transition-state theory on r²SCAN+rVV10 run on SiO2(101) surface (α-cristobalite) bearing 4.9 OH/nm² as single silanols, reaction O-H* + BCl3 → O-BCl2* + HCl (first ligand exchange), 1.63 nm² supercell (remark: this method missed its lab check on barriers; a lower path may exist; other bonds change too) finished: log10 of the rate constant of crossing the barrier in s⁻¹ (from the adsorbed state, 300 °C) = 9.2, log10 of the rate constant of crossing the barrier in s⁻¹ (from the adsorbed state, 400 °C) = 9.7
LAK on r²SCAN geometries run on Ga-Zn-O in the amorphous phase (Ga:Zn at. ratio 1:1), Ga atom (bonded to 4 O; 3.94 Å from the defect) at an O vacancy holding one H (charge +1; as H on metal; the missing O was bonded to 1 Ga and 3 Zn; nearest metals Zn at 1.9 Å, Zn at 1.9 Å, Ga at 2.0 Å, Zn at 2.4 Å and Zn at 3.7 Å) (remark: such values missed their lab check; a learned potential made the glass) finished: quadrupole coupling C_Q of ⁷¹Ga = -17.1 MHz